DFT results

transition-state theory on rev-vdW-DF2//r2SCAN+rVV10 (no better than guessing on published processes) run on bare Pt(111) versus methylated amorphous SiO2 (a model of SiOCH), with 2.8 Si-CH3 and 1.4 OH per nm², initial uptake of tricarbonyl(trimethylenemethane)ruthenium after the inhibitor bis(dimethylamino)dimethylsilane (100 Pa; a full layer wherever it stays), precursor at 10 Pa (remark: this method missed its lab check on sticking probabilities; first steps on ideal surfaces, not a film's selectivity; one patch of a glass that a learned potential made; the limits are for a further step that takes 1 s or no time; the slab may have a lower form; this approach missed its lab check on selectivity; uptake on Pt(111) may be too high; uptake on SiOCH may be too high) finished: lower limit of log10 of the uptake-rate ratio Pt(111)/SiOCH at 150 °C = 21.5, upper bound of log_10(r_Pt(111)/r_SiOCH), r = uptake rate, at 150 °C = 22.5